DFT results

Crystal  Space group  Method  CIE L*  CIELAB a*  CIELAB b* (+ yellow, − blue)  C* (CIELAB color)
Y2InSi2  P4/mbm  r²SCAN  77  3  -2  4
BiSb2  Cm  r²SCAN+rVV10  90  -2  -2  3
La4NiPt3  Pmm2  r²SCAN  74  0.00  1  1
La2SnN  Cccm  r²SCAN+rVV10  67  0.00  4  4
Cu4Ag  Pmmn  r²SCAN  86  2  8  8
Y2NiGe3  Pmm2  r²SCAN  74  3  2  4
YRu4P12  Im-3  r²SCAN  72  1  1  1
PtAg2Zn3  Cmmm  r²SCAN  92  -6  35  36
Zr3Ta  Cmcm  r²SCAN  78  3  0.00  3
SrSnGe  P3m1  r²SCAN  76  -2  0.00  2
La4Te2S3  Cmce  r²SCAN+rVV10  55  -4  -9  9
La2Pd4InSn  P-3m1  r²SCAN  65  11  -2  11